Computed values

Crystal; Space group; Case; Method; Remark; Result
YCo2In intermetallic; Fm-3m, no. 225; -; DFT-r2SCAN; -; "mass density 7.61 g/cm3; signed distance to the hull of all other phases (positive above) 207 meV atom⁻¹; atomisation energy per atom 4.10 eV atom⁻¹; density of states at the Fermi energy 0.54 per eV per atom"
CuV2O6 (copper vanadium oxide); P21/c, no. 14; temperature: 300; DFT-r2SCAN; without scattering by spins; "lattice thermal conductivity along the most conductive direction at 300 K (BTE, r2SCAN) 4.84 W/(m·K); average lattice thermal conductivity κL at 300 K without isotope scattering (Boltzmann transport equation, r2SCAN) 3.48 W/(m·K); phononic thermal conductivity κph parallel to the crystallographic a axis at 300 K from the BTE at the r2SCAN level 4.70 W/(m·K); phonon thermal conductivity along b at 300 K from r²SCAN Boltzmann transport calculations 2.83 W/(m·K); c-axis lattice thermal conductivity at 300 K from the Boltzmann transport equation with r2SCAN 2.88 W/(m·K)"